Simulation summary

Formula, Space group, Case, Theory, Result
Ir8Co, I4/mmm, "neutral Ir vacancy (next to 2 Co and 10 Ir), 27-atom cell", GGA-PBEsol, density of states within about 0.4 eV of the Fermi level 1.113 states/eV per atom; spin polarisation near the Fermi level -1.48 %; net spin moment of the cell 1.777 μB; largest spin moment on one atom 0.924 μB
Ru3CoNiAl5 intermetallic, No. 99, -, vdW-DF-cx, density of states within about 0.4 eV of the Fermi level 0.579 states/eV per atom